Relaxed structures from a DFT study of an O vacancy near the interface of monoclinic ZrO2(001) on amorphous SiO2

They can include metastable forms and reference structures, such as a clean host or a free molecule. Learned potentials proposed many of the starting structures, and made any amorphous part.

A periodic cell (O177Si39Zr50, charge +2), relaxed in r2SCAN:
266
Lattice="11.5549 0 0 0.1303 11.6515 0 0 0 26.6745" pbc="T T T"
O 2.813 8.714 0.027
O 8.24 8.739 0.023
O 3.541 11.35 -0.002
O 2.509 2.145 0.05
O 7.331 4.252 0.097
O 3.543 5.302 0.118
O 1.35 6.835 0.216
O 11.02 1.701 0.265
O 0.68 4.152 0.258
O 10.062 5.638 0.395
O 5.385 7.295 0.641
O 0.634 9.506 0.586
O 7.499 0.628 0.66
Zr 5.631 11.333 0.736
Zr 6.629 2.571 0.852
Zr 3.442 7.069 1.006
Zr 10.162 9.126 1.073
Zr 9.427 0.772 1.413
Zr 1.206 2.343 1.507
Zr 8.582 4.707 1.508
Zr 2.432 10.204 1.536
Zr 6.901 8.003 1.563
Zr 0.32 5.689 1.652
O 8.568 2.659 1.791
O 1.379 0.341 1.916
O 6.196 9.831 1.992
O 10.917 7.478 2.098
O 5.658 1.58 2.4
O 7.906 6.36 2.436
O 10.326 10.771 2.428
O 3.363 8.552 2.575
O 4.128 11.098 2.622
O 2.156 6.214 2.722
O 8.784 8.758 2.745
O 11.02 1.745 2.85
O 0.866 3.995 2.773
O 6.766 4.031 2.775
O 3.058 2.705 2.941
O 10.209 5.076 3.026
O 8.29 0.56 3.28
O 1.303 9.792 3.301
O 5.907 7.58 3.398
Zr 9.622 7.085 3.778
Zr 4.987 9.439 3.768
Zr 0.432 11.646 3.768
Zr 4 1.147 3.923
Zr 7.259 2.284 3.86
Zr 2.641 4.469 3.933
Zr 6.421 5.704 4.122
Zr 8.777 10.418 4.135
Zr 1.863 8.001 4.168
Zr 10.95 3.366 4.252
O 4.441 5.238 4.393
O 2.048 0.668 4.538
O 8.992 2.994 4.614
O 11.42 7.475 4.635
O 6.787 10.034 4.553
O 5.854 1.335 5.05
O 8.301 5.991 5.097
O 10.649 10.657 5.096
O 1.279 3.652 5.247
O 3.723 8.302 5.155
O 4.461 10.812 5.33
O 11.333 1.488 5.434
O 6.711 3.793 5.43
O 2.162 6.081 5.447
O 9.117 8.444 5.41
O 3.607 2.352 5.691
O 10.569 4.548 5.941
O 1.414 9.075 5.902
O 8.35 11.498 5.922
O 6.017 6.656 5.999
Zr 1.665 1.741 6.397
Zr 8.568 4.105 6.444
Zr 4.008 6.412 6.435
Zr 10.987 8.682 6.427
Zr 6.349 11.052 6.361
Zr 5.348 2.791 6.749
Zr 9.997 0.429 6.784
Zr 7.761 7.414 6.818
Zr 3.171 9.739 6.777
Zr 0.776 5.125 6.893
O 9.129 2.307 7.242
O 4.466 4.608 7.216
O 6.818 9.213 7.158
O 2.288 11.579 7.15
O 11.477 6.95 7.34
O 6.233 1.085 7.679
O 10.977 10.364 7.683
O 1.651 3.393 7.794
O 8.628 5.727 7.798
O 4.04 8.023 7.779
O 0.142 1.264 8.033
O 4.846 10.591 7.972
O 7.081 3.646 8.052
O 2.482 5.952 8.095
O 9.437 8.253 8.075
O 8.848 0.071 8.529
O 4.187 2.4 8.48
O 2.002 9.357 8.503
O 11.196 4.736 8.66
O 6.677 7.077 8.688
Zr 7.977 1.895 8.992
Zr 5.712 8.882 9.024
Zr 1.121 11.192 8.989
Zr 3.337 4.248 9.058
Zr 10.293 6.59 9.174
Zr 4.702 0.61 9.346
Zr 9.431 9.913 9.419
Zr 0.14 2.916 9.463
Zr 7.14 5.263 9.503
Zr 2.486 7.628 9.524
O 2.726 0.2 9.799
O 7.439 9.581 9.808
O 5.133 4.896 9.939
O 9.708 2.392 9.995
O 0.52 7.153 10.007
O 6.593 0.872 10.296
O 11.312 10.236 10.255
O 2.015 3.217 10.389
O 9.011 5.415 10.434
O 4.425 7.813 10.437
O 0.474 1.012 10.64
O 7.394 3.323 10.606
O 5.169 10.324 10.578
O 2.853 5.655 10.684
O 9.749 8.005 10.782
O 4.316 1.68 11.108
O 2.092 8.982 11.133
O 8.99 11.105 11.158
O 11.307 3.918 11.319
O 6.738 6.21 11.577
Zr 2.306 1.244 11.671
Zr 9.258 3.67 11.7
Zr 4.724 5.975 11.712
Zr 7.085 10.585 11.693
Zr 11.627 8.376 11.79
Zr 10.641 0.05 11.904
Zr 6.141 2.248 11.863
Zr 3.842 9.582 11.975
Zr 1.546 4.657 12.102
O 5.003 3.902 12.541
Zr 8.414 7.135 12.549
O 7.57 8.89 12.482
O 3.023 11.265 12.467
O 1.445 6.97 12.589
O 10.967 9.964 12.739
O 7.227 0.728 12.948
O 9.654 1.713 12.926
O 2.547 2.957 12.99
O 7.622 3.139 13.142
O 3.973 7.817 13.075
O 5.462 10.663 13.145
O 0.637 0.633 13.241
O 9.4 5.033 13.166
O 3.271 5.485 13.316
O 10.518 7.184 13.271
Si 2.681 6.97 13.635
O 4.725 1.635 13.713
Si 4.025 3.18 13.655
O 0.44 4.876 13.692
Si 8.245 1.762 13.754
Si 10.649 5.687 13.999
Si 4.98 0.069 14.327
O 1.489 9.84 14.283
O 8.012 7.025 14.498
Si 0.74 11.319 14.536
O 4.125 3.794 15.098
O 2.195 7.424 15.106
O 3.879 11.085 15.118
O 10.775 11.067 15.1
O 8.154 1.71 15.367
O 6.09 0.254 15.464
O 10.489 5.516 15.584
Si 1.499 8.816 15.571
O 8.92 9.169 15.687
O 1.442 0.305 15.783
Si 8.181 7.727 15.946
O 11.504 8.694 15.989
Si 10.333 9.835 16.08
Si 6.858 1.366 16.34
Si 2.844 11.109 16.349
O 5.945 2.686 16.626
Si 4.577 3.574 16.63
O 6.758 7.875 16.672
O 2.384 9.584 16.696
Si 10.287 5.92 17.128
O 9.02 6.909 17.08
O 3.318 2.816 17.292
O 4.761 5.045 17.253
O 3.325 0.186 17.633
O 10.258 10.419 17.564
O 7.237 0.688 17.746
O 11.571 6.71 17.702
O 4.498 7.692 17.755
Si 5.977 8.347 17.999
O 6.222 9.942 18.032
O 10.097 4.644 18.137
O 2.46 6.031 18.151
Si 4.053 6.182 18.178
Si 2.928 1.618 18.291
O 1.357 1.617 18.633
Si 7.013 11.134 18.796
Si 1.083 6.444 18.877
Si 10.051 10.657 19.135
O 8.448 10.696 19.437
O 10.673 0.376 19.531
O 6.391 7.811 19.497
O 3.873 1.791 19.568
Si 10.704 4.374 19.639
O 4.563 5.923 19.692
Si 0.276 1.454 19.835
O 0.509 5.244 19.799
O 1.284 7.771 19.762
O 5.962 11.591 19.932
O 11.054 2.849 19.981
O 10.784 9.463 19.956
O 7.073 5.473 20.371
Si 5.871 6.553 20.387
O 1.776 10.239 20.439
Si 0.678 9.033 20.542
Si 4.75 0.925 20.602
O 9.623 4.837 20.741
O 1.118 1.03 21.174
O 5.674 2.023 21.325
Si 8.215 5.075 21.438
O 3.641 0.102 21.489
Si 2.181 11.387 21.529
O 5.428 6.86 21.943
O 0.481 8.673 22.121
O 7.669 3.708 22.167
Si 6.191 3.075 22.4
O 8.386 6.358 22.448
O 5.108 4.291 22.475
O 1.77 10.765 22.986
Si 5.203 5.773 23.137
Si 0.771 9.556 23.439
O 6.149 2.188 23.778
Si 7.753 6.746 23.882
O 6.502 5.774 24.111
O 10.915 10.083 24.053
O 3.98 6.028 24.164
O 7.254 8.261 24.203
O 3.614 1.26 24.483
O 10.094 0.855 24.595
O 1.401 8.643 24.619
O 8.372 10.522 24.587
O 0.032 2.929 24.673
O 2.146 4.375 24.708
Si 4.935 2.145 24.817
O 11.358 5.553 24.811
Si 9.879 10.959 24.898
O 8.864 6.443 24.994
O 4.628 3.666 25.193
Si 3.571 4.875 25.247
O 1.141 0.519 25.289
Si 11.372 1.493 25.341
Si 0.673 4.271 25.282
Si 7.474 9.399 25.328
Si 10.297 6.424 25.64
Si 2.672 0.858 25.754
O 6.154 10.098 25.95
O 10.865 7.922 25.991
O 5.457 1.505 26.227
Si 1.149 8.332 26.187
O 9.981 10.868 26.547

A periodic cell (O177Si39Zr50, charge +2), relaxed in HSE06:
266
Lattice="11.5549 0 0 0.1303 11.6515 0 0 0 26.6745" pbc="T T T"
O 8.214 8.741 0.044
O 2.824 8.643 0.061
O 3.562 11.322 0.081
O 10.767 1.796 0.167
O 0.621 4.064 0.186
O 1.391 6.72 0.203
O 6.546 4.145 0.267
O 3.611 5.089 0.321
O 2.918 2.204 0.446
O 9.927 5.459 0.425
O 0.66 9.392 0.648
O 7.617 0.123 0.757
O 5.361 7.146 0.774
Zr 5.84 11.37 0.755
Zr 4.989 3.165 1.133
Zr 3.416 7.048 1.082
Zr 10.15 9.121 1.075
Zr 0.935 2.23 1.318
Zr 8.085 4.513 1.275
Zr 9.295 0.771 1.434
Zr 2.471 10.189 1.538
Zr 0.235 5.588 1.65
Zr 6.896 7.965 1.615
O 1.298 0.302 1.803
O 8.53 2.69 1.834
O 10.868 7.408 2.043
O 6.05 9.736 1.964
O 5.582 1.527 2.3
O 7.886 6.229 2.413
O 10.288 10.763 2.437
O 3.345 8.488 2.594
O 0.981 3.803 2.655
O 2.061 6.19 2.722
O 8.761 8.719 2.726
O 4.05 11.083 2.74
O 11.009 1.732 2.788
O 6.448 4.06 2.769
O 3.67 3.083 2.951
O 10.422 5.127 3.169
O 8.281 0.581 3.323
O 1.36 9.85 3.334
O 5.98 7.613 3.462
Zr 0.299 0.008 3.725
Zr 7.257 2.331 3.694
Zr 9.628 7.042 3.735
Zr 4.975 9.453 3.786
Zr 4.062 1.172 3.924
Zr 2.644 4.559 3.92
Zr 8.786 10.403 4.129
Zr 10.951 3.367 4.209
Zr 6.413 5.729 4.166
Zr 1.836 8.026 4.201
O 2.035 0.895 4.362
O 4.397 5.417 4.434
O 8.968 3.059 4.533
O 6.777 10.094 4.503
O 11.398 7.568 4.592
O 5.899 1.371 4.973
O 8.308 6.005 5.093
O 10.668 10.673 5.068
O 1.297 3.698 5.193
O 3.715 8.346 5.168
O 4.477 10.847 5.344
O 11.333 1.487 5.386
O 6.71 3.821 5.379
O 2.134 6.132 5.44
O 9.11 8.454 5.381
O 3.635 2.287 5.727
O 1.415 9.059 5.925
O 8.379 11.42 5.935
O 10.585 4.468 5.956
O 6.031 6.66 6.035
Zr 1.666 1.775 6.338
Zr 6.369 11.064 6.334
Zr 8.569 4.107 6.391
Zr 4.006 6.436 6.42
Zr 10.97 8.7 6.397
Zr 5.374 2.813 6.71
Zr 10.005 0.438 6.754
Zr 7.776 7.43 6.805
Zr 3.183 9.766 6.77
Zr 0.771 5.137 6.869
O 2.232 11.585 7.037
O 6.801 9.219 7.123
O 9.088 2.287 7.166
O 4.45 4.613 7.166
O 11.44 6.945 7.281
O 6.24 1.098 7.63
O 1.662 3.402 7.746
O 10.98 10.379 7.656
O 8.632 5.736 7.761
O 4.043 8.046 7.772
O 4.856 10.614 7.95
O 0.141 1.292 7.991
O 7.098 3.663 8.004
O 9.446 8.275 8.05
O 2.494 5.969 8.06
O 8.882 0.098 8.521
O 4.255 2.449 8.476
O 2.041 9.411 8.5
O 11.236 4.764 8.643
O 6.716 7.11 8.685
Zr 7.988 1.911 8.942
Zr 1.116 11.224 8.934
Zr 3.356 4.269 9.013
Zr 5.726 8.899 8.991
Zr 10.301 6.601 9.133
Zr 4.719 0.637 9.3
Zr 0.153 2.934 9.425
Zr 9.442 9.934 9.397
Zr 7.161 5.277 9.458
Zr 2.499 7.649 9.489
O 2.726 0.28 9.695
O 7.449 9.622 9.771
O 9.713 2.443 9.921
O 5.148 4.938 9.893
O 0.529 7.186 9.945
O 11.325 10.273 10.213
O 6.606 0.898 10.252
O 2.025 3.246 10.342
O 9.021 5.408 10.37
O 4.438 7.839 10.404
O 5.181 10.337 10.541
O 0.486 1.032 10.609
O 7.402 3.339 10.554
O 2.867 5.671 10.644
O 9.773 8.003 10.747
O 4.333 1.68 11.068
O 2.106 8.95 11.108
O 9.011 11.089 11.148
O 11.317 3.918 11.276
Zr 2.334 1.26 11.597
Zr 9.268 3.683 11.636
O 6.75 6.229 11.564
Zr 7.095 10.598 11.649
Zr 4.74 5.993 11.66
Zr 11.633 8.358 11.748
Zr 6.151 2.269 11.814
Zr 10.675 0.034 11.873
Zr 3.854 9.579 11.921
Zr 1.555 4.662 12.054
O 2.996 11.256 12.349
O 7.571 8.91 12.45
O 5.021 3.924 12.501
O 1.438 6.954 12.56
Zr 8.394 7.159 12.572
O 11.016 9.95 12.692
O 7.215 0.738 12.895
O 9.653 1.696 12.868
O 2.564 2.965 12.928
O 3.976 7.808 13.014
O 7.644 3.136 13.074
O 9.386 5.05 13.104
O 5.442 10.676 13.102
O 0.617 0.614 13.239
O 3.278 5.479 13.265
O 10.504 7.183 13.257
O 4.76 1.672 13.648
Si 4.033 3.207 13.606
O 0.432 4.869 13.628
Si 2.69 6.964 13.585
Si 8.249 1.759 13.696
Si 10.642 5.67 13.95
Si 4.985 0.108 14.266
O 1.505 9.841 14.268
O 7.975 7.05 14.509
Si 0.716 11.293 14.524
O 4.097 3.768 15.077
O 2.236 7.429 15.06
O 10.761 11 15.097
O 3.839 11.228 15.054
O 8.139 1.712 15.312
O 6.089 0.254 15.415
O 10.477 5.446 15.532
Si 1.567 8.823 15.549
O 1.383 0.276 15.798
O 8.989 9.081 15.779
Si 8.183 7.675 15.988
O 11.598 8.698 16.044
Si 10.388 9.791 16.128
Si 6.852 1.363 16.295
Si 2.844 11.148 16.31
O 5.941 2.685 16.588
Si 4.571 3.569 16.605
O 2.496 9.59 16.634
O 6.793 7.881 16.761
Si 10.277 5.808 17.087
O 8.981 6.756 17.068
O 4.745 5.043 17.23
O 3.335 2.824 17.321
O 3.305 0.208 17.613
O 11.548 6.623 17.649
O 10.319 10.393 17.605
O 7.211 0.676 17.706
O 4.501 7.672 17.775
O 10.12 4.543 18.116
Si 5.964 8.345 18.059
O 6.198 9.94 18.102
O 2.445 6.022 18.153
Si 4.039 6.163 18.175
Si 2.937 1.624 18.31
O 1.375 1.64 18.686
Si 1.048 6.425 18.843
Si 7.012 11.155 18.8
Si 10.067 10.672 19.161
O 8.459 10.73 19.421
O 10.683 0.397 19.54
O 3.882 1.765 19.593
Si 10.688 4.349 19.644
O 6.318 7.819 19.578
O 4.532 5.888 19.692
O 1.221 7.782 19.685
O 0.466 5.26 19.805
Si 0.291 1.454 19.879
O 10.772 9.502 20.042
O 6.003 11.647 19.963
O 11.08 2.853 20.059
O 7.012 5.494 20.448
Si 5.793 6.547 20.439
O 1.786 10.201 20.481
Si 4.741 0.911 20.646
Si 0.675 9.009 20.553
O 9.562 4.818 20.701
O 1.117 0.989 21.215
O 3.634 0.064 21.516
O 5.599 2.006 21.451
Si 8.189 5.072 21.458
Si 2.174 11.345 21.575
O 5.298 6.821 21.991
O 0.558 8.575 22.121
O 7.635 3.708 22.186
Si 6.174 3.072 22.476
O 8.405 6.331 22.49
O 5.07 4.264 22.619
O 1.746 10.724 23.038
Si 5.156 5.769 23.223
Si 0.794 9.452 23.452
O 6.233 2.216 23.876
Si 7.757 6.762 23.904
O 10.912 9.931 24.022
O 6.482 5.825 24.136
O 7.321 8.289 24.194
O 3.984 5.997 24.335
O 10.267 0.732 24.461
O 11.498 2.981 24.56
O 8.427 10.537 24.619
O 3.719 1.275 24.656
O 1.398 8.561 24.662
O 2.13 4.366 24.788
O 11.29 5.566 24.823
Si 9.964 10.879 24.888
Si 5.077 2.121 24.952
O 8.781 6.377 25.075
Si 0.606 4.285 25.232
Si 11.317 1.577 25.302
Si 7.49 9.429 25.34
O 4.588 3.604 25.351
Si 3.546 4.829 25.374
O 1.246 0.946 25.656
Si 10.213 6.345 25.736
O 6.146 10.121 25.884
Si 2.852 0.98 26.002
O 10.839 7.822 26.067
Si 1.15 8.235 26.232
O 5.537 1.611 26.424
O 10.14 10.82 26.51

A periodic cell (O177Si39Zr50, charge +1, net moment 1 μB), relaxed in HSE06:
266
Lattice="11.5549 0 0 0.1303 11.6515 0 0 0 26.6745" pbc="T T T"
O 0.581 4.117 0.102
O 2.924 8.658 0.13
O 8.029 8.863 0.13
O 3.494 11.397 0.11
O 10.635 1.837 0.162
O 1.182 6.833 0.235
O 6.252 4.162 0.332
O 2.865 2.296 0.525
O 0.638 9.415 0.54
O 9.794 5.362 0.568
O 7.541 0.223 0.676
Zr 5.791 11.43 0.652
O 5.393 6.995 1.006
Zr 10.103 9.082 1.019
Zr 3.448 6.888 1.117
Zr 0.839 2.255 1.277
Zr 7.858 4.515 1.258
Zr 9.221 0.79 1.44
Zr 4.862 3.12 1.379
Zr 0.159 5.628 1.617
Zr 2.453 10.21 1.6
Zr 6.87 8.021 1.704
O 1.248 0.338 1.824
O 8.41 2.713 1.831
O 5.907 9.779 1.9
O 10.802 7.43 2.066
O 5.538 1.46 2.375
O 10.224 10.793 2.442
O 7.827 6.207 2.478
O 0.957 3.826 2.596
O 3.313 8.498 2.639
O 1.961 6.266 2.725
O 8.718 8.726 2.739
O 10.95 1.77 2.782
O 6.383 4.036 2.843
O 3.924 11.075 2.824
O 3.624 2.947 3.185
O 8.235 0.586 3.323
O 10.469 5.181 3.266
O 1.273 9.844 3.312
O 6.012 7.688 3.579
Zr 0.24 0.024 3.714
Zr 7.24 2.33 3.74
Zr 2.645 4.615 3.841
Zr 9.606 7.046 3.757
Zr 4.921 9.456 3.801
Zr 4.022 1.096 4.045
Zr 8.766 10.404 4.127
Zr 10.957 3.392 4.205
Zr 6.393 5.746 4.195
Zr 1.817 8.033 4.188
O 1.981 0.833 4.435
O 8.956 3.078 4.542
O 4.377 5.451 4.463
O 6.744 10.155 4.481
O 11.369 7.6 4.608
O 5.907 1.365 5.051
O 8.296 6.002 5.141
O 10.644 10.668 5.08
O 1.31 3.678 5.165
O 3.692 8.342 5.2
O 11.281 1.488 5.387
O 6.695 3.822 5.418
O 2.107 6.131 5.435
O 9.081 8.457 5.402
O 4.456 10.835 5.385
O 3.627 2.132 5.892
O 1.399 9.067 5.937
O 10.589 4.44 5.996
O 8.369 11.413 5.954
O 6.017 6.633 6.088
Zr 6.365 11.061 6.345
Zr 1.627 1.754 6.35
Zr 8.563 4.102 6.405
Zr 3.983 6.423 6.426
Zr 10.964 8.694 6.399
Zr 5.372 2.79 6.746
Zr 9.995 0.431 6.754
Zr 7.772 7.415 6.824
Zr 3.163 9.751 6.793
Zr 0.778 5.122 6.853
O 6.792 9.203 7.125
O 2.195 11.554 7.076
O 9.067 2.271 7.175
O 4.414 4.584 7.165
O 11.435 6.929 7.287
O 6.251 1.077 7.679
O 10.972 10.374 7.674
O 1.659 3.397 7.757
O 8.64 5.72 7.802
O 4.04 8.034 7.8
O 0.131 1.292 8
O 7.098 3.657 8.031
O 4.854 10.603 7.972
O 2.491 5.965 8.071
O 9.451 8.261 8.072
O 8.893 0.094 8.548
O 2.032 9.387 8.53
O 4.303 2.459 8.554
O 11.244 4.758 8.664
O 6.728 7.103 8.716
Zr 1.115 11.213 8.937
Zr 7.99 1.902 8.954
Zr 3.358 4.253 9.022
Zr 5.732 8.888 8.995
Zr 10.318 6.584 9.137
Zr 4.74 0.619 9.321
Zr 0.165 2.93 9.428
Zr 9.459 9.93 9.395
Zr 7.165 5.265 9.48
Zr 2.517 7.631 9.498
O 2.737 0.261 9.705
O 7.466 9.616 9.767
O 9.724 2.45 9.927
O 5.152 4.938 9.902
O 0.543 7.171 9.964
O 11.339 10.241 10.231
O 6.633 0.871 10.282
O 2.034 3.222 10.349
O 9.026 5.425 10.433
O 4.452 7.819 10.424
O 0.487 1.005 10.609
O 7.412 3.324 10.573
O 5.202 10.314 10.558
O 2.874 5.649 10.667
O 9.789 7.977 10.78
O 4.354 1.644 11.098
O 2.129 8.924 11.137
O 9.04 11.054 11.173
O 11.338 3.909 11.296
Zr 2.344 1.223 11.591
Zr 9.289 3.662 11.647
O 6.758 6.191 11.573
Zr 4.754 5.973 11.676
Zr 7.126 10.554 11.659
Zr 6.177 2.231 11.829
Zr 0.115 8.326 11.765
Zr 3.882 9.549 11.936
Zr 10.834 11.642 11.887
Zr 1.573 4.638 12.076
O 7.595 8.848 12.425
O 3.045 11.233 12.366
O 5.039 3.884 12.529
Zr 8.468 7.11 12.483
O 1.476 6.936 12.598
O 11.071 9.921 12.726
O 7.249 0.699 12.919
O 9.691 1.661 12.875
O 2.576 2.924 12.909
O 4.016 7.782 13.035
O 7.673 3.1 13.085
O 9.428 4.99 13.139
O 5.495 10.625 13.123
O 0.68 0.615 13.223
O 10.563 7.125 13.244
O 3.308 5.456 13.301
O 4.795 1.617 13.646
Si 4.04 3.134 13.594
Si 2.73 6.945 13.617
Si 8.289 1.726 13.701
O 0.471 4.836 13.671
Si 10.672 5.63 13.983
Si 5.046 0.067 14.275
O 1.579 9.867 14.298
O 8.136 7.017 14.454
Si 0.808 11.328 14.53
O 3.993 3.613 15.088
O 2.298 7.452 15.091
O 10.858 11.052 15.115
O 3.919 11.166 15.08
O 8.198 1.695 15.321
O 6.14 0.252 15.432
O 10.508 5.408 15.577
Si 1.625 8.847 15.575
O 9.063 9.141 15.688
O 1.489 0.335 15.784
Si 8.314 7.703 15.895
O 11.648 8.714 16.05
Si 10.453 9.825 16.108
Si 6.898 1.379 16.292
Si 2.917 11.175 16.33
O 5.998 2.719 16.533
Si 4.613 3.581 16.568
O 6.872 7.885 16.576
O 2.518 9.633 16.684
O 4.784 5.129 16.972
Si 10.364 5.851 17.123
O 9.132 6.886 17.054
O 3.472 2.911 17.483
O 3.412 0.268 17.602
O 0.17 6.572 17.614
O 10.35 10.4 17.596
O 7.234 0.733 17.732
O 4.63 7.718 17.732
Si 6.125 8.352 17.913
O 6.352 9.943 17.986
Si 4.211 6.181 18.068
O 10.133 4.67 18.248
O 2.625 6.063 18.247
Si 3.054 1.647 18.379
O 1.486 1.645 18.726
Si 7.078 11.155 18.776
Si 1.183 6.423 18.855
Si 10.132 10.69 19.155
O 6.638 7.762 19.349
O 4.937 5.75 19.443
O 8.527 10.779 19.421
O 10.778 0.401 19.524
O 3.976 1.719 19.684
Si 10.797 4.39 19.732
O 1.264 7.792 19.69
O 0.613 5.251 19.814
Si 0.378 1.459 19.896
O 6.009 11.513 19.932
O 11.162 2.859 20.043
O 10.819 9.51 20.035
Si 6.13 6.498 20.218
O 7.373 5.505 20.424
O 1.826 10.194 20.511
Si 0.711 9.007 20.569
Si 4.825 0.808 20.698
O 9.807 4.828 20.938
O 1.183 0.981 21.243
O 5.786 1.801 21.518
Si 8.362 5.012 21.596
Si 2.219 11.323 21.618
O 3.82 11.65 21.568
O 5.503 6.865 21.681
O 0.567 8.571 22.132
O 7.755 3.605 22.187
O 5.224 4.252 22.195
Si 6.256 3.022 22.431
Si 5.106 5.756 22.792
O 8.405 6.172 22.757
O 1.764 10.698 23.071
O 3.665 5.948 23.46
Si 0.798 9.43 23.477
O 6.133 2.386 23.933
O 6.149 5.861 24.023
Si 7.551 6.622 24.064
O 10.933 9.913 24.059
O 7.289 8.195 24.309
O 10.246 0.697 24.455
O 11.324 3.006 24.536
O 1.786 4.605 24.466
O 8.421 10.463 24.583
O 3.597 1.366 24.669
O 1.397 8.511 24.676
Si 3.287 5.079 24.777
Si 4.895 2.341 24.941
O 10.9 5.556 24.864
Si 9.942 10.847 24.898
O 4.253 3.804 24.984
Si 0.383 4.367 25.161
Si 11.215 1.621 25.311
Si 7.422 9.439 25.349
O 8.318 6.064 25.386
O 1.173 1.099 25.757
O 6.075 10.219 25.763
Si 9.851 6.265 25.865
Si 2.806 1.08 26.056
O 3.442 5.857 26.149
O 10.277 7.783 26.107
Si 1.393 8.311 26.27
O 5.33 1.774 26.419
O 10.074 10.832 26.521
